When rhombohedral LaAg4ZnAl2 in R-3m, #166 is calculated with r2SCAN, the ε″ (interband, 0.5 eV) is 78, the ε″ (interband, 0.75 eV) is 67, the ε″ (interband, 1 eV) is 43, the ε″ (interband, 1.25 eV) is 32, the ε″ (interband, 1.5 eV) is 18 and the ε″ (interband, 2 eV) is 13.

When SrZnSb2 in P4/nmm is calculated with r2SCAN+rVV10, the ε″ (interband, 0.5 eV) is 10, the ε″ (interband, 0.75 eV) is 20, the ε″ (interband, 1 eV) is 7.1, the ε″ (interband, 1.25 eV) is 3.1, the ε″ (interband, 1.5 eV) is 2.6 and the ε″ (interband, 2 eV) is 4.3.

When hexagonal LaPdP in P-6m2, #187 is calculated with r2SCAN, the ε″ (interband, 0.5 eV) is 3.3, the ε″ (interband, 0.75 eV) is 2.8, the ε″ (interband, 1 eV) is 3.4, the ε″ (interband, 1.25 eV) is 5.3, the ε″ (interband, 1.5 eV) is 9.8 and the ε″ (interband, 2 eV) is 24.

We ran r2SCAN+rVV10 on AuIr2Te4 in Fd-3m and found that its ε″ (interband, 0.5 eV) is 8.8, its ε″ (interband, 0.75 eV) is 14, its ε″ (interband, 1 eV) is 20, its ε″ (interband, 1.25 eV) is 13, its ε″ (interband, 1.5 eV) is 8.7 and its ε″ (interband, 2 eV) is 16.

We ran r2SCAN on rhombohedral SrSiH in R-3m, #166 and found that its ε″ (interband, 0.5 eV) is 0.36, its ε″ (interband, 0.75 eV) is 0.95, its ε″ (interband, 1 eV) is 0.64, its ε″ (interband, 1.25 eV) is 5.0, its ε″ (interband, 1.5 eV) is 7.0 and its ε″ (interband, 2 eV) is 6.5.

We ran r2SCAN on monoclinic Sc2Pd3Au4 in C2/m, #12 and found that its ε″ (interband, 0.5 eV) is 52, its ε″ (interband, 0.75 eV) is 29, its ε″ (interband, 1 eV) is 32, its ε″ (interband, 1.25 eV) is 22, its ε″ (interband, 1.5 eV) is 15 and its ε″ (interband, 2 eV) is 17.

We ran r2SCAN on hexagonal Mg6NiIn2 in P-62m, #189 and found that its ε″ (interband, 3 eV) is 9.0 and its ε″ (interband, 5 eV) is 1.9.

When rhombohedral Bi2SbTe in R-3m, #166 is calculated with r2SCAN+rVV10, the ε″ (interband, 0.5 eV) is 107, the ε″ (interband, 0.75 eV) is 19, the ε″ (interband, 1 eV) is 43, the ε″ (interband, 1.25 eV) is 49, the ε″ (interband, 1.5 eV) is 33 and the ε″ (interband, 2 eV) is 13.

When Zr4Rh in I4/m is calculated with r2SCAN, the ε″ (interband, 0.5 eV) is 72, the ε″ (interband, 0.75 eV) is 64, the ε″ (interband, 1 eV) is 43, the ε″ (interband, 1.25 eV) is 37, the ε″ (interband, 1.5 eV) is 31 and the ε″ (interband, 2 eV) is 21.

When Co3GaN in Pm-3m is calculated with r2SCAN, the ε″ (interband, 3 eV) is 11 and the ε″ (interband, 5 eV) is 17.

When tetragonal Ti2Ru3Sn in P4/mmm, #123 is calculated with r2SCAN, the ε″ (interband, 0.5 eV) is 13, the ε″ (interband, 0.75 eV) is 13, the ε″ (interband, 1 eV) is 19, the ε″ (interband, 1.25 eV) is 22, the ε″ (interband, 1.5 eV) is 27 and the ε″ (interband, 2 eV) is 28.

We ran r2SCAN on Ni6GaAl2 in P-3m1 and found that its ε″ (interband, 3 eV) is 7.4 and its ε″ (interband, 5 eV) is 12.

When hexagonal Ta4AlSiC2 in P-6m2, #187 is calculated with r2SCAN, the ε″ (interband, 3 eV) is 16 and the ε″ (interband, 5 eV) is 9.8.

We ran r2SCAN on Ag3IF3 in C2/m and found that its ε″ (interband, 3 eV) is 0.50 and its ε″ (interband, 5 eV) is 2.3.

We ran r2SCAN+rVV10 on LaPtBi2 in P4/nmm and found that its ε″ (interband, 3 eV) is 12 and its ε″ (interband, 5 eV) is 7.9.

When tetragonal Sr2Pd4P3 in I-4m2, #119 is calculated with r2SCAN, the ε″ (interband, 0.5 eV) is 22, the ε″ (interband, 0.75 eV) is 28, the ε″ (interband, 1 eV) is 25, the ε″ (interband, 1.25 eV) is 16, the ε″ (interband, 1.5 eV) is 16 and the ε″ (interband, 2 eV) is 13.

We ran r2SCAN on TmBe13 in Fm-3c and found that its ε″ (interband, 0.5 eV) is 55, its ε″ (interband, 0.75 eV) is 19, its ε″ (interband, 1 eV) is 13, its ε″ (interband, 1.25 eV) is 15, its ε″ (interband, 1.5 eV) is 14 and its ε″ (interband, 2 eV) is 17.

When tetragonal La3AuIn2 in P4/mmm, #123 is calculated with r2SCAN, the ε″ (interband, 0.5 eV) is 37, the ε″ (interband, 0.75 eV) is 34, the ε″ (interband, 1 eV) is 41, the ε″ (interband, 1.25 eV) is 34, the ε″ (interband, 1.5 eV) is 25 and the ε″ (interband, 2 eV) is 22.

We ran r2SCAN on monoclinic Sr2InSn in P21/m, #11 and found that its ε″ (interband, 3 eV) is 11 and its ε″ (interband, 5 eV) is 5.1.

We ran r2SCAN on SrPt2InSi in P4/nmm and found that its ε″ (interband, 0.5 eV) is 81, its ε″ (interband, 0.75 eV) is 45, its ε″ (interband, 1 eV) is 35, its ε″ (interband, 1.25 eV) is 19, its ε″ (interband, 1.5 eV) is 16 and its ε″ (interband, 2 eV) is 11.

We ran r2SCAN on tetragonal LaMgAg2Al in I-4m2, #119 and found that its ε″ (interband, 0.5 eV) is 80, its ε″ (interband, 0.75 eV) is 54, its ε″ (interband, 1 eV) is 25, its ε″ (interband, 1.25 eV) is 18, its ε″ (interband, 1.5 eV) is 13 and its ε″ (interband, 2 eV) is 12.

When hexagonal ScPtZn4 in P6/mmm, #191 is calculated with r2SCAN, the ε″ (interband, 0.5 eV) is 59, the ε″ (interband, 0.75 eV) is 51, the ε″ (interband, 1 eV) is 44, the ε″ (interband, 1.25 eV) is 39, the ε″ (interband, 1.5 eV) is 20 and the ε″ (interband, 2 eV) is 16.

We ran r2SCAN on Ca3Pt4Al4 in I-43m and found that its ε″ (interband, 0.5 eV) is 87, its ε″ (interband, 0.75 eV) is 67, its ε″ (interband, 1 eV) is 33, its ε″ (interband, 1.25 eV) is 24, its ε″ (interband, 1.5 eV) is 19 and its ε″ (interband, 2 eV) is 18.

When orthorhombic La6ZnAl5 in Cmmm, #65 is calculated with r2SCAN, the ε″ (interband, 3 eV) is 9.9 and the ε″ (interband, 5 eV) is 4.6.